DFT results

| formula | space group | case | functional | remark | volume per atom [Å³/atom] |
|---|---|---|---|---|---|
| SrLa2Ga3 | P4/mmm | - | vdW-DF3-opt1 | - | 26.5 |
| ordered Ta0.25Nb0.75 | P2/m | - | PET-MAD-S 1.6 (machine-learned potential) | - | 18.2 |
| Mg4PtAgGe2 | P-6m2 | - | PBEsol | - | 18.4 |
| ordered Mo0.75W0.25O3 | P1 | - | HSE06 | - | 13.7 |
| La2Ag3Zn | Cm | - | r2SCAN | - | 23.8 |
| CaYZn4 | F-43m | - | PET-OMat-S (machine-learned potential) | - | 19.7 |
| SrCaAu2Zn | Imm2 | +2% uniaxial strain along [001] | r2SCAN | - | 24.8 |
| Sb3GaSeS3Te2 | Cm | - | PET-OMAD-S+D3(BJ) (machine-learned potential) | doubtful: this method may have relaxed the cell to another structure than the given one | 23.7 |